At the r2SCAN+rVV10 level, Rb₂PuI₂Br₄ [C2/m, monoclinic] shows an average electron effective mass of 13.00 m₀.
At the r²SCAN level, Ba₂YbCmO₆ [Fm3̄m, cubic] shows an average electron effective mass of 0.69 m₀.
At the r2SCAN+rVV10 level, C14H13ClO4 [P-1] shows an average electron effective mass of 24.00 m₀.
At the r2SCAN+rVV10 level, Na3Sr3GaP4 [P63mc] shows an average electron effective mass of 0.32 m₀.
According to r2SCAN+rVV10, C₂₆H₃₂CaN₂O₁₄P₂ [P1̄, triclinic] has an average electron effective mass of 2.20 m₀.
At the r2SCAN+U level, yttrium cobalt gold oxide (YCo₄Au₃O₁₂) [Im3̄, cubic] shows an average electron effective mass of 1.80 m₀.
At the r²SCAN level, barium lanthanum iridium oxide (Ba₃LaIrO₆) [R3̄c, rhombohedral] shows an average electron effective mass of 1.00 m₀.
At the r²SCAN level, sodium silver hafnium fluoride (NaAgHfF₆) [P3̄1c, trigonal] shows an average electron effective mass of 0.66 m₀.
At the r2SCAN+rVV10 level, C14H13BrO4 [P-1] shows an average electron effective mass of 8.60 m₀.
According to r²SCAN, rubidium lead magnesium fluoride (Rb₂PbMgF₆) [Fm3̄m, cubic] has an average electron effective mass of 1.50 m₀.
According to r2SCAN+rVV10, K₃PS₃ [P2₁3, cubic] has an average electron effective mass of 4.30 m₀.
At the r2SCAN+U+rVV10 level, Na4AgVCl8 [Cmmm] shows an average electron effective mass of 23.00 m₀.
At the r2SCAN+rVV10 level, C₆HF₃N₄ [P2₁2₁2₁, orthorhombic] shows an average electron effective mass of 9.80 m₀.
According to r2SCAN+rVV10, C₅H₆Cl₂HgI₂N₂ [P1̄, triclinic] has an average electron effective mass of 1.70 m₀.
At the r²SCAN level, CsZn₄Sb₃O₁₂ [R3, rhombohedral] shows an average electron effective mass of 0.28 m₀.
According to r2SCAN+U, barium strontium nickel oxide (BaSrNi₂O₆) [P6̄m2, hexagonal] has an average electron effective mass of 2.00 m₀.
At the r²SCAN level, CuPaBO5 [C2/c] shows an average electron effective mass of 8.30 m₀.
At the r2SCAN+rVV10 level, rubidium dysprosium thulium telluride (Rb₃DyTm₂Te₆) [C2/m, monoclinic] shows an average electron effective mass of 0.47 m₀.
According to r2SCAN+rVV10, HgGe₂S₄ [I4/m, tetragonal] has an average electron effective mass of 0.49 m₀.
At the r2SCAN+rVV10 level, cesium thallium bismuth chloride (CsTl₂Bi₂Cl₉) [P3̄m1, trigonal] shows an average electron effective mass of 0.77 m₀.
At the r2SCAN+rVV10 level, Hg₃PaSe₂Br₆ [C2/m, monoclinic] shows an average electron effective mass of 27.00 m₀.
According to r2SCAN+rVV10, selenium [C2/c, monoclinic] has an average electron effective mass of 0.24 m₀.
According to r²SCAN, TlS₂AtO₈ [C2/m, monoclinic] has an average electron effective mass of 2.00 m₀.
According to r2SCAN+rVV10, CsNaAg2I4 [I222] has an average electron effective mass of 0.65 m₀.
According to r2SCAN+rVV10, BiO(NO3) [Aem2] has an average electron effective mass of 1.00 m₀.
At the r2SCAN+rVV10 level, C11H14N4O5 [P-1] shows an average electron effective mass of 8.10 m₀.
According to r2SCAN+rVV10, cesium lithium neptunium selenide (Cs₂Li₂NpSe₄) [C2/m, monoclinic] has an average electron effective mass of 7.20 m₀.
At the r2SCAN+rVV10 level, RbPtPaTe3 [Cmcm] shows an average electron effective mass of 18.00 m₀.
According to r2SCAN+U, GdAg2FeO4 [P-3m1] has an average electron effective mass of 9.40 m₀.
According to r²SCAN, CsPO2N2H4 [P43212] has an average electron effective mass of 0.45 m₀.
According to r2SCAN+U, lanthanum titanium oxide (La₃TiO₆) [Cmc2₁, orthorhombic] has an average electron effective mass of 2.00 m₀.
At the r2SCAN+U level, magnesium iron chromium oxide (Mg₁₄FeCrO₁₆) [Pmmm, orthorhombic] shows an average electron effective mass of 3.50 m₀.